First-principles data

Task: estimate the DD-PBE0 on HSE06 geometries result for S on O's site next to Zr on Si's site in α-quartz SiO2 (space group P3221) (charge +1, spin 1/2, about C1 symmetry, nucleus: Zr with 5 O at 1.90 to 2.57 Å and 1 S at 2.75 Å, part of the defect, 2.75 Å from the atom with the most spin) (remark: the isotropic part is numerically unsure by about 3 MHz; the isotropic part lacks core polarization).
Answer: a_iso(⁹¹Zr) 11.5 MHz